Computed values

Compound; System; Theory; Remark; Mo 3d5/2 core-level binding energy relative to EF (calibrated against one experimental peak) [eV]; EB(Mo 3d5/2) − EB(substrate Mo 3d5/2) [eV]
bare Mo(110); "surface Mo atom (bonded to H and 10 Mo, and to S of the adsorbate; 0.1 Å above the adsorbate-free surface's top heavy atom) beside reacted MeSH (split into CH3S (on Mo) and H (on Mo)), coverage 0.89 per nm²"; PBEsol ΔSCF on r²SCAN+rVV10 geometries; "its lab check passed, but had no case like this; other products may be lower"; 227.80; -0.10